We ran transition-state theory on r2SCAN+rVV10 on the reaction O-H* + HfCl4 → O-HfCl3* + HCl at a full inhibitor layer of butyl(dimethylamino)dimethylsilane (bound by SiMe2(nBu)(NMe2) + H* → SiC6H15* + C2H7N; 2.1 per nm²) on amorphous SiO2 surface with an OH density of 4.1 nm⁻² (1.45 nm² supercell, gas pressure 10 Pa) (remark: not checked against measurements; an unconfirmed saddle; one patch of a glass that a learned potential made; the separated products may be too high; the slab has a lower form; with estimated vibrations) and found that its log10 of the site-normalised net rate (s⁻¹) at 150 °C, parallel reactions not considered is -0.7, its log10 of the site-normalised net rate (s⁻¹) at 250 °C, parallel reactions not considered is -0.6 and its log10 of the site-normalised net rate (s⁻¹) at 350 °C, parallel reactions not considered is -0.5. We ran transition-state theory on optB88-vdW//r2SCAN+rVV10 on the reaction Ru(dmbd)(CO)2* + H2 → RuH(CO)2(dmbd·H)* on a-Al2O3 (OH coverage 7.2 nm⁻²) after Ru(dmbd)(CO)3(g) → Ru(dmbd)(CO)2(ads) + CO(g) (1.11 nm² supercell, gas pressure 10 Pa) (remark: not checked against measurements; a higher saddle may lie on the way; an unconfirmed saddle; from a constrained structure, not a true saddle; one patch of a glass that a learned potential made; the product can fall back, so it assumes a further step that takes 1 s; the slab has a lower form) and found that its log10 of the site-normalised net rate (s⁻¹) at 150 °C, parallel reactions not considered is -10.4, its log10 of the site-normalised net rate (s⁻¹) at 250 °C, parallel reactions not considered is -10.3, its log10 of the site-normalised net rate (s⁻¹) at 350 °C, parallel reactions not considered is -10.2 and its log10 of the site-normalised net rate (s⁻¹) at 450 °C, parallel reactions not considered is -10.2.